an isolated pair of neutral Ni and Cd atoms, lowest electronic state found, relative to the separate atoms / scalar-relativistic Hartree-Fock (remark: not checked against measurements) / interaction energy (2.2 Å apart) 2.223 eV / interaction energy (2.4 Å apart) 1.281 eV
Ar + As system (two neutral atoms in free space), state: lowest found, energy reference: free atoms / scalar-relativistic PBE0 (remark: not checked against measurements) / interaction energy (1.8 Å apart) 5.186 eV / interaction energy (2 Å apart) 3.019 eV / interaction energy (2.2 Å apart) 2.109 eV / interaction energy (2.4 Å apart) 1.362 eV / interaction energy (2.6 Å apart) 0.747 eV / interaction energy (2.8 Å apart) 0.402 eV
Au + Pb system (two neutral atoms in free space), state: lowest found, energy reference: free atoms / scalar-relativistic PBE0 (remark: not checked against measurements) / interaction energy (0.45 Å apart) 8365.0 eV / interaction energy (0.5 Å apart) 5834.1 eV / interaction energy (0.6 Å apart) 3087.4 eV / interaction energy (0.7 Å apart) 1755.7 eV / interaction energy (0.8 Å apart) 1039.4 eV / interaction energy (0.9 Å apart) 636.8 eV
Mg + Y system (two neutral atoms in free space), state: lowest found, energy reference: free atoms / scalar-relativistic Hartree-Fock (remark: not checked against measurements) / interaction energy (3 Å apart) 0.406 eV
Na + Co system (two neutral atoms in free space), state: lowest found, energy reference: free atoms / scalar-relativistic Hartree-Fock (remark: not checked against measurements) / interaction energy (1.6 Å apart) 6.236 eV / interaction energy (1.8 Å apart) 4.097 eV / interaction energy (2 Å apart) 2.679 eV / interaction energy (2.2 Å apart) 1.637 eV
an isolated pair of neutral Zr and Pt atoms, lowest electronic state found, relative to the separate atoms / scalar-relativistic MP2 (remark: not checked against measurements) / interaction energy (0.35 Å apart) 10501.9 eV / interaction energy (0.8 Å apart) 660.9 eV / interaction energy (0.9 Å apart) 394.4 eV / interaction energy (1 Å apart) 237.6 eV
Co + Y system (two neutral atoms in free space), state: lowest found, energy reference: free atoms / scalar-relativistic CCSD(T) (remark: not checked against measurements) / interaction energy (0.35 Å apart) 4660.6 eV / interaction energy (0.4 Å apart) 3240.0 eV / interaction energy (0.45 Å apart) 2325.8 eV / interaction energy (0.5 Å apart) 1695.5 eV / interaction energy (0.6 Å apart) 953.4 eV / interaction energy (0.7 Å apart) 532.4 eV
H + Bi system (two neutral atoms in free space), state: lowest found, energy reference: free atoms / scalar-relativistic Hartree-Fock (remark: not checked against measurements) / interaction energy (0.07 Å apart) 8886.5 eV / interaction energy (0.1 Å apart) 5055.4 eV / interaction energy (0.125 Å apart) 3445.2 eV / interaction energy (0.15 Å apart) 2453.0 eV / interaction energy (0.2 Å apart) 1370.2 eV / interaction energy (0.25 Å apart) 852.2 eV
Cl + Ge system (two neutral atoms in free space), state: lowest found, energy reference: free atoms / scalar-relativistic r2SCAN (remark: not checked against measurements) / interaction energy (0.2 Å apart) 10198.4 eV / interaction energy (0.25 Å apart) 6289.5 eV / interaction energy (0.3 Å apart) 4057.8 eV / interaction energy (0.35 Å apart) 2750.0 eV / interaction energy (0.4 Å apart) 1950.5 eV / interaction energy (0.45 Å apart) 1435.1 eV
Ca + As system (two neutral atoms in free space), state: lowest found, energy reference: free atoms / scalar-relativistic CCSD(T) (remark: not checked against measurements) / interaction energy (0.2 Å apart) 12015.5 eV / interaction energy (0.25 Å apart) 7323.2 eV / interaction energy (0.3 Å apart) 4751.4 eV / interaction energy (0.35 Å apart) 3263.2 eV / interaction energy (0.4 Å apart) 2346.2 eV / interaction energy (0.45 Å apart) 1695.6 eV
Nb + La system (two neutral atoms in free space), state: lowest found, energy reference: free atoms / scalar-relativistic LDA (remark: not checked against measurements) / interaction energy (0.35 Å apart) 8680.1 eV / interaction energy (0.4 Å apart) 5964.9 eV / interaction energy (0.45 Å apart) 4285.5 eV / interaction energy (0.5 Å apart) 3169.8 eV / interaction energy (0.6 Å apart) 1799.3 eV / interaction energy (0.7 Å apart) 1035.3 eV
an isolated pair of neutral Y and Xe atoms, lowest electronic state found, relative to the separate atoms / scalar-relativistic ωB97M-V (remark: not checked against measurements) / interaction energy (0.35 Å apart) 8243.2 eV / interaction energy (0.4 Å apart) 5652.3 eV / interaction energy (0.45 Å apart) 4047.1 eV / interaction energy (0.5 Å apart) 3010.7 eV / interaction energy (0.6 Å apart) 1751.4 eV / interaction energy (0.7 Å apart) 1035.7 eV
an isolated pair of neutral Sc and Fe atoms, lowest electronic state found, relative to the separate atoms / scalar-relativistic CCSD(T) (remark: not checked against measurements) / interaction energy (0.6 Å apart) 531.6 eV / interaction energy (0.7 Å apart) 283.1 eV / interaction energy (0.8 Å apart) 157.8 eV / interaction energy (0.9 Å apart) 91.37 eV / interaction energy (1 Å apart) 53.67 eV / interaction energy (1.1 Å apart) 30.87 eV
Co + Ir system (two neutral atoms in free space), state: lowest found, energy reference: free atoms / scalar-relativistic Hartree-Fock (remark: not checked against measurements; lacks spin-orbit coupling, which matters here) / interaction energy (1.6 Å apart) 11.43 eV / interaction energy (1.8 Å apart) 4.630 eV / interaction energy (2 Å apart) 1.542 eV
B + S system (two neutral atoms in free space), state: lowest found, energy reference: free atoms / scalar-relativistic r2SCAN (remark: not checked against measurements) / interaction energy (0.7 Å apart) 91.13 eV / interaction energy (0.8 Å apart) 58.52 eV / interaction energy (0.9 Å apart) 35.30 eV / interaction energy (1 Å apart) 19.01 eV / interaction energy (1.1 Å apart) 8.214 eV / interaction energy (1.2 Å apart) 1.435 eV
Be + Nb system (two neutral atoms in free space), state: lowest found, energy reference: free atoms / scalar-relativistic ωB97M-V (remark: not checked against measurements) / interaction energy (1.4 Å apart) 5.722 eV / interaction energy (1.5 Å apart) 3.749 eV / interaction energy (1.6 Å apart) 2.448 eV / interaction energy (1.8 Å apart) 0.670 eV / interaction energy (2 Å apart) -0.370 eV / interaction energy (2.2 Å apart) -0.687 eV
an isolated pair of neutral Be and Cr atoms, lowest electronic state found, relative to the separate atoms / scalar-relativistic MP2 (remark: not checked against measurements) / interaction energy (2.2 Å apart) -0.355 eV
Fe + Bi system (two neutral atoms in free space), state: lowest found, energy reference: free atoms / scalar-relativistic ωB97M-V (remark: not checked against measurements; lacks spin-orbit coupling, which matters here) / interaction energy (1.6 Å apart) 15.12 eV / interaction energy (1.8 Å apart) 5.525 eV / interaction energy (2 Å apart) 1.379 eV / interaction energy (2.2 Å apart) -0.340 eV / interaction energy (2.4 Å apart) -0.948 eV
As + Sr system (two neutral atoms in free space), state: lowest found, energy reference: free atoms / scalar-relativistic CCSD(T) (remark: not checked against measurements) / interaction energy (1.5 Å apart) 22.73 eV / interaction energy (1.6 Å apart) 15.65 eV / interaction energy (1.8 Å apart) 7.381 eV / interaction energy (2 Å apart) 3.080 eV / interaction energy (2.2 Å apart) 0.970 eV / interaction energy (2.4 Å apart) -0.056 eV
Co + Ni system (two neutral atoms in free space), state: lowest found, energy reference: free atoms / scalar-relativistic PBE0 (remark: not checked against measurements) / interaction energy (1.2 Å apart) 24.60 eV / interaction energy (1.3 Å apart) 14.60 eV / interaction energy (1.4 Å apart) 8.220 eV / interaction energy (1.5 Å apart) 4.394 eV / interaction energy (1.6 Å apart) 2.136 eV / interaction energy (1.8 Å apart) -0.261 eV
Ar + La system (two neutral atoms in free space), state: lowest found, energy reference: free atoms / scalar-relativistic MP2 (remark: not checked against measurements) / interaction energy (2.8 Å apart) 0.457 eV / interaction energy (3 Å apart) 0.312 eV / interaction energy (3.25 Å apart) 0.230 eV / interaction energy (3.5 Å apart) 0.184 eV
O + Zr system (two neutral atoms in free space), state: lowest found, energy reference: free atoms / scalar-relativistic LDA (remark: not checked against measurements) / interaction energy (0.15 Å apart) 10522.7 eV / interaction energy (0.2 Å apart) 6177.0 eV / interaction energy (0.25 Å apart) 3920.9 eV / interaction energy (0.3 Å apart) 2574.4 eV / interaction energy (0.35 Å apart) 1749.1 eV / interaction energy (0.4 Å apart) 1229.4 eV
Lu + Bi system (two neutral atoms in free space), state: lowest found, energy reference: free atoms / scalar-relativistic ωB97M-V (remark: not checked against measurements) / interaction energy (1 Å apart) 341.0 eV / interaction energy (1.1 Å apart) 220.7 eV
an isolated pair of neutral Ar and Xe atoms, lowest electronic state found, relative to the separate atoms / scalar-relativistic LDA (remark: the same calculation in r2SCAN missed its lab check on noble gases' repulsion below 80 eV) / interaction energy (0.6 Å apart) 997.3 eV / interaction energy (0.7 Å apart) 604.3 eV / interaction energy (0.8 Å apart) 392.9 eV / interaction energy (0.9 Å apart) 266.3 eV / interaction energy (1 Å apart) 185.6 eV / interaction energy (1.1 Å apart) 130.8 eV